Simulation summary

r2SCAN+rVV10 gives a Si atom (in C2H7O2Si; bonded to 2 O and C, and to O of the surface) of the adsorbed product of the step O-SiMe(OMe)2* + H2O → O-SiMe(OH)(OMe)* + MeOH (earlier: SiMe(OMe)3 binds at O-H and loses OMe as MeOH) on a-SiO2 with OH coverage of 4.1 nm⁻² (areal coverage of 0.69 per square nanometer) (remark: one small patch, and a learned potential made the glass; the surface is metastable, as it has a lower form; the product may have lower forms) a shortest Si–O bond of 1.62 Å, a maximum Si–O bond length of 1.66 Å, a r(Si-C) of 1.84 Å, an adsorbate–substrate bond distance d(Si–O) of 1.64 Å and a height above the topmost non-hydrogen atom of the adsorbate-free surface of 0.7 Å.